| formula | symmetry | system | theory | calculated band gap [eV] |
|---|---|---|---|---|
| F6K2NaZn(110) surface | Fm-3m | 5.9 Å film | hybrid DFT (HSE06) | 0.00 |
| C4NbTaTi2(110) surface | P4mm | 4.4 Å film | DFT-PBEsol | 0.00 |